Calculations on Bi2SeS2 [R-3m] with HSE06+D3 yield a computed bandgap energy of 1.23 eV.
Calculations on tetragonal Nb3Se2 [I4/mmm] with vdW-DF-cx yield an enthalpy of formation of -0.63 eV atom⁻¹.
Calculations on K on Cd's site in Cd5OS4 [I-4m2] with the study of a defect (r2SCAN, against HSE06's band edges, with one trapped carrier's self-interaction removed) yield a defect formation enthalpy at mid-gap EF under the growth conditions most favourable to the defect of 2.14 eV.
Calculations on monoclinic Na2GeS3 [P21/c] with r2SCAN meta-GGA yield an enthalpy of formation of -1.00 eV atom⁻¹.
With r2SCAN meta-GGA, we obtain for orthorhombic Ca3Pd4Ge4 [Immm] a ρ of 6.65 g/cm^3, a decomposition energy (negative if stable) of 59 meV atom⁻¹, a cohesive energy of the solid of 4.21 eV atom⁻¹ and a density of states at the Fermi level of 0.45 per eV per atom.
With HSE06 hybrid DFT, we obtain for ZnInON [Pca21] a computed min. direct gap of 1.37 eV and a bandgap calculated with spin–orbit coupling (SOC) of 1.36 eV.
Calculations on monoclinic RuAsTe [P21/c] with r2SCAN meta-GGA yield a volume per atom of 19.9 A^3/atom.
Calculations on the (100) surface of rock-salt ZrN [Fm-3m] with r2SCAN meta-GGA (remark: on (100), C next to Zr, H to N and Zr) yield an energy barrier for CH4 dissociation from the molecularly adsorbed state (r²SCAN) of 1.33 eV, an Ea(CH4(g) dissociative adsorption, r2SCAN) of 1.183 eV and a DFT-r2SCAN transition-state energy for bond cleavage in CH4 of 1.18 eV.